{"formula": "zinc-blende InP", "sg": "F-43m", "case": "Cd on In's site next to O on P's site, charge 0, atom: O with 3 In at 2.24 Å and 1 Cd at 2.69 Å, part of the defect", "xc": "r²SCAN ΔSCF", "remark": "such values missed their lab check; HSE06 may give another structure; one k-point can split like atoms by about 0.3 eV", "O 1s core-level shift with respect to O_P in the +1 charge state [eV]": -0.48, "initial-state contribution to the O 1s core-level shift relative to substitutional O on the P site in charge state +1 [eV]": -0.61, "final-state component of the O 1s CLS (vs. O_P with q = +1) [eV]": 0.13}
{"formula": "a-HfO₂/a-Al₂O₃ stack", "case": "O atom (bonded to 3 Al at 1.76 to 1.83 Å; 2.5 Å from the defect's centre; 3.8 Å into the amorphous Al2O3 from the other interface) at an O vacancy (charge +2; 5.1 Å into the amorphous Al2O3 from the interface) in a stack", "xc": "r²SCAN ΔSCF on HSE06 geometries", "remark": "atoms' shifts narrowly missed their lab check; one small model of the interface; includes a wider rearrangement of the stack", "EB(O 1s, with defect) − EB(O 1s, same atom without defect) [eV]": 0.58}
{"formula": "amorphous Ga₂O₃ (a-Ga₂O₃)", "case": "O atom (of a hydroxyl; neighbours Ga at 1.87 Å (which has 4 O), Ga at 1.98 Å (5 O); H at 0.967 Å; 0.97 Å from the defect) at interstitial H (charge +1; as a hydroxyl; nearest metals Ga at 2.4 Å, Ga at 2.4 Å, Ga at 2.8 Å, Ga at 3.0 Å and Ga at 3.3 Å)", "xc": "LAK ΔSCF on r²SCAN geometries", "remark": "a learned potential made the glass; without the cell's charged background, about 0.2 eV higher per unit of positive charge", "O 1s XPS binding energy shift vs. the mean over O atoms in the defect-free film [eV]": 1.88}
{"formula": "(111) face of TiN with NH filling all positions of the missing next nitrogen layer", "case": "O atom (in CH3O3S, which has no bond to the surface; bonded to S; accepting an H bond from N; one of 3 alike) of reacted MeSO3H (split into CH3O3S (with no bond to the surface) and H (on N)), adsorbed at an areal density of 1.08/nm²", "xc": "RPBE ΔSCF on r²SCAN+rVV10 geometries", "remark": "not checked against measurements; an idealized termination; other products may be lower; the hole is probably overscreened in this small cell", "core-level O 1s binding-energy shift (relative to O bonded to S in gaseous MeSO3H, after adding the adsorbate-free surface's work function) [eV]": -4.55}
{"formula": "a-Al₂O₃/a-SiO₂ stack", "case": "O atom (bonded to 1 H at 0.96 Å and 2 Al at 1.80 to 1.88 Å; bonded to the added H; 3.0 Å into the amorphous Al2O3 from the interface) at an O vacancy with added 2 H (charge +4; 2.4 Å into the amorphous Al2O3 from the interface) in a stack", "xc": "PBEsol ΔSCF on HSE06 geometries", "remark": "atoms' shifts narrowly missed their lab check; one small model of the interface; includes a wider rearrangement of the stack; an unsure alignment; atoms move off their sites; the passivant doesn't stay bonded at the defect", "O 1s chemical shift from the average binding energy in the bulk-like region of the amorphous Al₂O₃ in the absence of the defect [eV]": 3.54, "initial-state contribution to the O 1s core-level shift relative to the mean line position inside defect-free amorphous Al₂O₃ [eV]": 3.06, "O 1s CLS, screening part (ref. mean line inside defect-free a-Al₂O₃) [eV]": 0.48}
{"formula": "amorphous Ga-Zn oxide (Ga:Zn = 1:1)", "case": "O atom (neighbours Ga at 1.83 Å (which has 4 O), Ga at 1.85 Å (3 O), Zn at 1.99 Å (4 O); 3.44 Å from the defect) at an O vacancy holding one H (charge -1; as H on metal; the missing O was bonded to 2 Ga and 1 Zn; nearest metals Ga at 1.4 Å, Ga at 2.0 Å, Zn at 2.0 Å, Ga at 3.3 Å and Ga at 3.5 Å)", "xc": "LAK ΔSCF on r²SCAN geometries", "remark": "not checked against measurements; a learned potential made the glass; metals trap two of the electrons; includes a lasting rearrangement of the glass; without the cell's charged background, about 0.2 eV higher per unit of positive charge", "O 1s XPS binding energy shift vs. the mean over O atoms in the defect-free film [eV]": -0.21}
{"formula": "(001)-oriented monoclinic HfO₂ on amorphous SiO₂", "case": "O atom (bonded to 2 Hf at 1.91 to 1.95 Å with an angle of 141°; 5.1 Å from the defect's centre; 1.0 Å into the monoclinic HfO2 from the interface) at interstitial H (charge -1; 4.2 Å into the monoclinic HfO2 from the interface) in a stack", "xc": "r²SCAN ΔSCF on HSE06 geometries", "remark": "atoms' shifts narrowly missed their lab check; one small model of the interface", "O 1s core-level shift (CLS) referenced to the mean binding energy within the m-HfO₂ in the absence of the defect [eV]": -0.69}
{"formula": "HfO2 on Ge(001)", "case": "O atom (bonded to 1 Ge at 1.77 Å and 2 Hf at 2.24 to 2.40 Å; 3.7 Å from the defect's centre; 0.8 Å into the amorphous HfO2 from the interface) at a Ge dangling bond (backed by three Ge) with added F (charge 0; at the interface) in a stack", "xc": "r²SCAN ΔSCF on HSE06 geometries", "remark": "atoms' shifts narrowly missed their lab check; one small model of the interface", "O 1s chemical shift from the average binding energy in the bulk-like region of the amorphous HfO₂ in the absence of the defect [eV]": 0.70}
{"formula": "a-Ga-Zn-O (cation ratio Ga:Zn = 5:1)", "case": "O atom (neighbours Ga at 1.86 Å (which has 4 O), Ga at 1.89 Å (4 O), Ga at 1.93 Å (5 O); 2.45 Å from the defect) at interstitial H (charge -1; as H on metal; nearest metals Ga at 1.7 Å, Ga at 1.8 Å, Ga at 2.8 Å, Ga at 3.0 Å and Ga at 3.6 Å)", "xc": "r²SCAN ΔSCF", "remark": "not checked against measurements; a learned potential made the glass; usually not the lowest form at this charge; includes a lasting rearrangement of the glass; without the cell's charged background, about 0.2 eV higher per unit of positive charge", "O 1s XPS binding energy shift vs. the mean over O atoms in the defect-free film [eV]": -0.38}
{"formula": "GaN(10-10), with one F on each top Ga and one H on each top N", "case": "O atom (in Cl2MoO2; bonded to Mo) of reacted MoO2Cl2 (turned into Cl2FMoO2 (with F from the slab, on F and Ga)), adsorbed at an areal density of 1.01/nm²", "xc": "PBEsol ΔSCF on r²SCAN+rVV10 geometries", "remark": "not checked against measurements; other products may be lower", "O 1s binding energy minus that of O bonded to Mo in gaseous MoO₂Cl₂ [eV]": -0.94}
{"formula": "hydroxylated α-Al2O3(0001), with 15.3 bridging OH per nm²", "case": "surface O atom (bonded to 2 Al, and to Hf of the adsorbate; accepting an H bond from O; level with the adsorbate-free surface's top heavy atom) beside the adsorbed product of the step O-H* + HfI4 → O-HfI3* + HI, coverage 0.73 per nm²", "xc": "HSE06 ΔSCF on r²SCAN+rVV10 geometries", "remark": "its lab check passed, but had no case like this; the product may have lower forms", "O 1s binding energy shift relative to the substrate peak [eV]": -0.05}
{"formula": "α-SiO₂(0001) (quartz) with 9.7 geminal Si–OH groups per nm²", "case": "O atom (in a molecule with no bond to the surface; bonded to H and C; accepting an H bond from O, donating an H bond to O) of intact adsorbed iPrOH, adsorbed at an areal density of 0.70/nm²", "xc": "HSE06 ΔSCF on r²SCAN+rVV10 geometries", "remark": "not checked against measurements", "O 1s XPS binding-energy shift w.r.t. O bonded to H and C in gas-phase (CH3)2CHOH [eV]": -0.28}
{"formula": "atomistic model 2 of GeO₂ on the (001) surface of germanium", "case": "O atom (bonded to 2 Ge at 1.77 to 1.80 Å with an angle of 134°; 3.5 Å from the defect's centre; 0.3 Å into the Ge from the interface) at a Ge dangling bond (backed by three Ge) (charge -1; 2.0 Å into the Ge from the interface) in a stack", "xc": "r²SCAN ΔSCF on HSE06 geometries", "remark": "atoms' shifts narrowly missed their lab check; one small model of the interface", "EB(O 1s, with defect) − EB(O 1s, same atom without defect) [eV]": -0.39}
{"formula": "Al₂O₃ on (001) silicon", "case": "O atom (bonded to 3 Al at 1.80 to 1.90 Å; 1.4 Å from the defect's centre; 4.7 Å into the amorphous Al2O3 from the interface) at an O vacancy (charge +2; 4.3 Å into the amorphous Al2O3 from the interface) in a stack", "xc": "HSE06 ΔSCF", "remark": "atoms' shifts narrowly missed their lab check; one small model of the interface; includes a wider rearrangement of the stack; an unsure alignment", "EB(O 1s, with defect) − EB(O 1s, same atom without defect) [eV]": 0.97}
{"formula": "Mo(110)/m-HfO₂(010)/Mo(110) MIM structure with 5.6 added oxygen atoms per nm²", "case": "O atom (bonded to 1 Hf at 1.97 Å and 2 Mo at 2.00 to 2.08 Å; 4.1 Å from the defect's centre; 1.2 Å outside the electrode's outer plane) at Al on Hf's site (3.3 Å into the monoclinic HfO2(010) from the electrode's outer plane) in a stack", "xc": "PBEsol ΔSCF on r²SCAN geometries", "remark": "atoms' shifts narrowly missed their lab check; one small model of the interface; atoms move off their sites; the shift's zero is unsure by a few tenths of an eV", "O 1s CLS vs. the average BE 3–5.5 Å from the metal in defect-free m-HfO₂(010) [eV]": -0.12, "initial-state component of the O 1s CLS vs. the mean line in pristine m-HfO₂(010) at 3–5.5 Å from the metal [eV]": 0.52, "core-hole screening contribution to the O 1s BE shift, referenced to the average over sites 3–5.5 Å from the metal in defect-free m-HfO₂(010) [eV]": -0.64}
{"formula": "HfO₂/SiO₂/strained-Si₀.₅Ge₀.₅(001) stack (Si in-plane lattice parameter)", "case": "O atom (bonded to 1 Si at 1.71 Å and 3 Hf at 2.26 to 2.33 Å; 2.0 Å into the amorphous HfO2 from the SiO2/HfO2 interface nearest the channel's upper face) in a stack", "xc": "r²SCAN ΔSCF on HSE06 geometries", "remark": "atoms' shifts narrowly missed their lab check; one small model of the interface; the alloy is an ordered stand-in; a final state kept from drawing electrons into an empty level; includes this model's interface dipole", "O 1s BE shift (vs. mean line inside the a-SiO₂ on top of the channel) [eV]": -0.33}
{"formula": "a-HfO₂/a-InGaZn₄O₇ stack", "case": "O atom (bonded to 1 Ga at 1.84 Å, 1 Zn at 1.99 Å and 1 In at 2.15 Å; 2.0 Å from the defect's centre; 1.9 Å into the amorphous InGaZn4O7 from the interface) at a Zn vacancy with added H (charge -1; 1.4 Å into the amorphous InGaZn4O7 from the interface) in a stack", "xc": "r²SCAN ΔSCF on HSE06 geometries", "remark": "atoms' shifts narrowly missed their lab check; one small model of the interface; includes a wider rearrangement of the stack; the passivant doesn't stay bonded at the defect", "O 1s chemical shift from the average binding energy in the bulk-like region of the amorphous InGaZn₄O₇ in the absence of the defect [eV]": -0.08}
{"formula": "a-In-Ga-O (cation ratio In:Ga = 1:5)", "case": "O atom (neighbours Ga at 1.83 Å (which has 4 O), Ga at 1.89 Å (4 O), In at 2.18 Å (4 O); 3.29 Å from the defect) at interstitial H (charge -1; as H on metal; nearest metals In at 1.8 Å, Ga at 2.5 Å, Ga at 2.7 Å, Ga at 2.9 Å and Ga at 3.0 Å)", "xc": "LAK ΔSCF on r²SCAN geometries", "remark": "not checked against measurements; a learned potential made the glass; usually not the lowest form at this charge; without the cell's charged background, about 0.2 eV higher per unit of positive charge", "O 1s XPS binding energy shift vs. the mean over O atoms in the defect-free film [eV]": -0.20}
{"formula": "HfO₂/SiO₂/Si(001)", "case": "O atom (bonded to 1 Si at 1.69 Å and 3 Hf at 2.31 to 2.53 Å; 4.6 Å from the defect's centre; 1.1 Å into the amorphous HfO2 from the SiO2/HfO2 interface nearest the channel's upper face) at an O vacancy (charge +2; 0.1 Å into the amorphous SiO2 from the SiO2/HfO2 interface nearest the channel's upper face) in a stack", "xc": "HSE06 ΔSCF", "remark": "atoms' shifts narrowly missed their lab check; one small model of the interface; includes a wider rearrangement of the stack; a final state kept from drawing electrons into an empty level", "EB(O 1s, with defect) − EB(O 1s, same atom without defect) [eV]": 1.67}
{"formula": "amorphous multicomponent oxide with In, Ga and Zn cations in a mole ratio of 3:2:1", "case": "O atom (neighbours Ga at 1.89 Å (which has 4 O), In at 2.06 Å (5 O), In at 2.16 Å (6 O)), non-defective cell, melt-quench realization 8", "xc": "HSE06 ΔSCF on r²SCAN geometries", "remark": "not checked against measurements; a learned potential made the glass", "O 1s XPS binding energy shift vs. the mean over O atoms in the defect-free film [eV]": 0.25}
{"formula": "amorphous multicomponent oxide with In, Ga and Zn cations in a mole ratio of 4:2:3", "case": "O atom (neighbours Zn at 1.90 Å (which has 4 O), Zn at 1.94 Å (5 O), In at 2.23 Å (5 O); 2.6 Å from the defect) at interstitial H (charge -1; as H on metal; nearest metals Zn at 1.6 Å, In at 2.0 Å, Zn at 2.7 Å, Zn at 2.8 Å and Zn at 3.1 Å)", "xc": "LAK ΔSCF on r²SCAN geometries", "remark": "not checked against measurements; a learned potential made the glass; usually not the lowest form at this charge; includes a lasting rearrangement of the glass; without the cell's charged background, about 0.2 eV higher per unit of positive charge", "O 1s XPS binding energy shift vs. the mean over O atoms in the defect-free film [eV]": -1.15}
{"formula": "bare Ir(111) slab", "case": "O atom (in Cl2MoO; bonded to Mo, and to Ir of the surface) of the adsorbed product of the step MoO2Cl2 → MoOCl2* + O*, adsorbed at an areal density of 0.98/nm²", "xc": "PBEsol ΔSCF on r²SCAN+rVV10 geometries", "remark": "not checked against measurements; the product may have lower forms", "ΔBE(O 1s) vs. O bonded to Mo in MoO₂Cl₂(g) (adsorbate-free surface work function Φ added) [eV]": -2.29}
{"formula": "hexagonal La2O3", "sg": "P-3m1", "case": "Cr on La's site, charge +3, atom: O with 1 Cr at 1.65 Å and 3 La at 2.76 to 3.23 Å, 1.6 Å from the defect", "xc": "HSE06 ΔSCF on r²SCAN geometries", "remark": "such values missed their lab check", "oxygen 1s core-electron binding energy minus its value at the same site in the defect-free lattice [eV]": 2.87, "O 1s core-level shift with respect to the site-averaged pristine bulk value [eV]": 3.00}
{"formula": "a-Ga-Zn-O (cation ratio Ga:Zn = 2:1)", "case": "O atom (neighbours Ga at 1.82 Å (which has 4 O), Ga at 1.86 Å (4 O), Zn at 1.96 Å (4 O); 3.9 Å from the defect) at an O vacancy with one H 2.3 Å away (charge -1; as H on metal; the missing O was bonded to 2 Ga and 1 Zn; the metals nearest to the vacant site are Zn at 1.2 Å, Ga at 1.7 Å, Ga at 2.5 Å, Ga at 3.0 Å and Ga at 3.1 Å)", "xc": "HSE06 ΔSCF on r²SCAN geometries", "remark": "not checked against measurements; a learned potential made the glass; metals trap two of the electrons; without the cell's charged background, about 0.2 eV higher per unit of positive charge", "O 1s XPS binding energy shift vs. the mean over O atoms in the defect-free film [eV]": -0.41}
{"formula": "hydroxylated (001) face of anatase-phase TiO₂ bearing 4.7 terminal OH groups per square nanometer", "case": "O atom (in C11H18OTi; bonded to C and Ti) of the adsorbed product of the step O-H* + O-Ti(C5Me5)(OMe)2* → (O)2Ti(C5Me5)(OMe)* + MeOH (earlier: Ti(C5Me5)(OMe)3 binds at O-H and loses OMe as MeOH), adsorbed at an areal density of 0.78/nm²", "xc": "HSE06 ΔSCF on r²SCAN+rVV10 geometries", "remark": "not checked against measurements; the real surface's full reconstruction is left out; the product may have lower forms", "core-level O 1s binding-energy shift (relative to O bonded to C and Ti in gaseous Ti(C5Me5)(OMe)3) [eV]": 0.61}
{"formula": "Si₀.₇₅Ge₀.₂₅(110)/SiO₂ heterostructure with the Si₀.₇₅Ge₀.₂₅ epitaxially strained to Si", "case": "O atom (bonded to 1 B at 1.35 Å and 1 Si at 1.60 Å with an angle of 151°; bonded to the added B; 4.2 Å into the amorphous SiO2 from the interface) at a Si dangling bond (backed by three O) with B in place of the Si (charge 0; 4.1 Å into the amorphous SiO2 from the interface) in a stack", "xc": "PBEsol ΔSCF on HSE06 geometries", "remark": "atoms' shifts narrowly missed their lab check; one small model of the interface", "O 1s chemical shift from the average binding energy in the bulk-like region of the amorphous SiO₂ in the absence of the defect [eV]": 0.02, "initial-state contribution to the O 1s core-level shift relative to the mean line position inside defect-free amorphous SiO₂ [eV]": -0.07, "O 1s CLS, screening part (ref. mean line inside defect-free a-SiO₂) [eV]": 0.09}
{"formula": "clean bixbyite In₂O₃(111) surface", "case": "O atom (bonded to H and C, and to In of the surface; donating an H bond to O) of intact adsorbed EtOH, adsorbed at an areal density of 0.56/nm²", "xc": "HSE06 ΔSCF on r²SCAN+rVV10 geometries", "remark": "not checked against measurements", "O 1s core-level binding-energy shift from O bonded to H and C in ethanol vapor [eV]": -0.72}
{"formula": "a-In-Ga-O (cation ratio In:Ga = 2:1)", "case": "O atom (neighbours Ga at 1.91 Å (which has 5 O), In at 2.00 Å (5 O), In at 2.11 Å (6 O); 2.51 Å from the defect) at interstitial H (charge -1; as H on metal; nearest metals In at 1.8 Å, In at 1.9 Å, In at 2.9 Å, In at 3.0 Å and Ga at 3.7 Å)", "xc": "r²SCAN ΔSCF", "remark": "not checked against measurements; a learned potential made the glass; usually not the lowest form at this charge; without the cell's charged background, about 0.2 eV higher per unit of positive charge", "O 1s XPS binding energy shift vs. the mean over O atoms in the defect-free film [eV]": -0.75}
{"formula": "a-Al₂O₃/a-InGaZnO₄ stack", "case": "O atom (bonded to 2 Al at 1.69 to 1.82 Å and 1 Ga at 1.84 Å; 3.2 Å from the defect's centre; 0.1 Å into the amorphous Al2O3 from the interface) at an O vacancy with added F (charge +1; 0.7 Å into the amorphous Al2O3 from the interface) in a stack", "xc": "PBEsol ΔSCF on HSE06 geometries", "remark": "atoms' shifts narrowly missed their lab check; one small model of the interface; includes a wider rearrangement of the stack", "EB(O 1s, with defect) − EB(O 1s, same atom without defect) [eV]": 0.71, "initial-state part of the defect-induced O 1s BE shift (same atom, with vs. without the defect) [eV]": 0.69, "final-state term of ΔEB(O 1s) relative to the same atom in the defect-free model [eV]": 0.02}
{"formula": "a-Al₂O₃/a-In₃GaZn₂O₈ stack", "case": "O atom (bonded to 1 Ga at 1.88 Å, 2 Zn at 1.95 to 2.05 Å and 1 In at 2.31 Å; 5.3 Å from the defect's centre; 6.9 Å into the amorphous In3GaZn2O8 from the other interface) at an O vacancy with added 2 F (charge 0; 6.6 Å into the amorphous In3GaZn2O8 from the interface) in a stack", "xc": "PBEsol ΔSCF on HSE06 geometries", "remark": "atoms' shifts narrowly missed their lab check; one small model of the interface; includes a wider rearrangement of the stack", "O 1s chemical shift from the average binding energy in the bulk-like region of the amorphous In₃GaZn₂O₈ in the absence of the defect [eV]": 1.09, "initial-state contribution to the O 1s core-level shift relative to the mean line position inside defect-free amorphous In₃GaZn₂O₈ [eV]": 0.97, "O 1s CLS, screening part (ref. mean line inside defect-free a-In₃GaZn₂O₈) [eV]": 0.12}
{"formula": "fluorinated monoclinic HfO₂(001) surface with 7.6 bridging F atoms per nm²", "case": "O atom (bonded to N, and to Hf of the surface) of intact adsorbed N2O, adsorbed at an areal density of 0.95/nm²", "xc": "r²SCAN ΔSCF on r²SCAN+rVV10 geometries", "remark": "not checked against measurements; one of several forms of this termination; the surface is metastable, as it has a lower form", "O 1s binding energy minus that of O bonded to N in gaseous N₂O [eV]": -0.24, "O 1s binding-energy shift excluding final-state relaxation, relative to O bound to N in gaseous N₂O [eV]": 1.32, "screening contribution to the O 1s binding energy shift with respect to O bound to N in gaseous N₂O [eV]": -1.56}
{"formula": "a-In-Zn-O (cation ratio In:Zn = 1:2)", "case": "O atom (neighbours Zn at 1.94 Å (which has 5 O), In at 2.10 Å (6 O), In at 2.14 Å (6 O), In at 2.28 Å (5 O)), non-defective cell, melt-quench realization 5", "xc": "r²SCAN ΔSCF", "remark": "not checked against measurements; a learned potential made the glass", "O 1s XPS binding energy shift vs. the mean over O atoms in the defect-free film [eV]": -0.22}